{"formula": "Co₂Pb₅", "sg": "#166", "case": "on the lattice of Pt2Pb5", "xc": "WC", "mean density of states in a window of roughly ±0.2 eV centred on EF [states/eV per atom]": 0.978}